Computed values

Calculations on VRuCoSi3 (space group R3m) (+2% biaxial strain in the (0001) plane, other dimensions held) with WC yield a DOS within ~0.2 eV of EF of 0.770 states/eV per atom.
Calculations on strontium nickel silicide (SrNiSi) (space group P4/nmm) with hybrid DFT (HSE06) (remark: without LO-TO splitting) yield a top zone-centre optical mode of 352 cm-1.
With DFT-PBEsol, we obtain for Zn4BeS2Se3 (space group R3m) an E_f of -0.72 eV per atom.
With DFT (r2SCAN), we obtain for MgCdZn2 (space group I4/mmm) (on the lattice of MgAuZn2) a DOS within ~0.2 eV of EF of 0.273 states/eV per atom, an average Fermi velocity of 12.03 10⁵ m/s, a direction-averaged Drude plasma frequency of 9.242 eV, a basal-plane Drude plasma energy ħω_p of 9.218 eV, a c-axis Drude plasma frequency of 9.290 eV and a direction-averaged resistivity scaling figure of merit (ρ0λ) of 8.232 10⁻¹⁶ Ω m².